Pb diffusion along the coincidence interface of Rh(111) with Al-terminated α-Al2O3(0001), matched at 3:1 surface cells, rotated by 30°, Al2O3 strained by -2.2% and -2.2% by r²SCAN (remark: this method missed its lab check; an idealized interface; the cell's two interfaces act on each other across the thin layer) -> ΔE_sub of Pb relative to the most stable Pb state there 0.00 eV, energy of the Pb–vacancy complex on Rh sites above the most stable Pb configuration there 0.39 eV